Calculated properties

The recoil ejection of HfF from the surface of initially bare monoclinic HfO2(-111), then modified (O replaced by 2 F: 1.5 per nm²) (kick along the outward normal to the group HfF as a whole with ligands that it shared with its neighbours, which has 6 Hf-O and 1 F-Hf bonds to the surface and whose Hf lies 1.93 Å below the highest atom, 1.31 nm² cell at 0 K, one trajectory after a recoil of 25.41 eV, the departing fragment being the kicked atoms with any ligands that hung on them, less any that have broken away) was studied in r2SCAN molecular dynamics, where its kinetic energy of the departing fragment along the normal (at 90.25 fs) equals 8.59 eV, its kinetic energy of the departing fragment along the normal (at 108.13 fs) equals 6.57 eV, its kinetic energy of the departing fragment along the normal (at 130.89 fs) equals 4.27 eV, its kinetic energy of the departing fragment along the normal (at 155.18 fs) equals 4.97 eV, its kinetic energy of the departing fragment along the normal (at 177.11 fs) equals 4.25 eV and its kinetic energy of the departing fragment along the normal (at 205.31 fs) equals 3.54 eV.